[B3LYP-D4/C-PCM] second transition state in the aqueous cleavage of the Si-N bond of Si(OH)3-N(CH3)2 (a cluster model of SiCN) by acid hydrolysis with H3O⁺, 3 further explicit waters, etchant at 1 mol/L, associative path; at this point: Si-N breaks and 4 H transfers: Si–N distance to the leaving group = 2.437 Å, modulus of the imaginary frequency ω_i = 162 1/cm
[r²SCAN] beta-silicon nitride, scandium dopant on a silicon site, in the q = -1 charge state (remark: such values missed their lab check): initial-state chemical shift of the nitrogen 1s binding energy with respect to the defect-free host, averaged over 2 atoms 2.0 Å from the defect centre (3rd of 3 environments at that distance in descending order of value) = -1.76 eV, N 1s BE shift vs. defect-free bulk in the initial-state approximation (single atom 2.0 Å from the defect centre, 2nd highest in value of 3 environments at this distance) = -1.64 eV, N 1s binding energy shift from the defect-free crystal in the initial-state approximation, for one atom 2.0 Å from the defect centre (highest value of 3 site types at this distance) = -1.51 eV, initial-state N 1s core-level shift ΔE_B with respect to the perfect crystal for the atom at 2.9 Å from the defect centre = -0.15 eV, initial-state N 1s core-level shift ΔE_B with respect to the perfect crystal for the atom at 3.2 Å from the defect centre = -0.31 eV, initial-state N 1s core-level shift ΔE_B with respect to the perfect crystal for the atom at 3.4 Å from the defect centre = -0.36 eV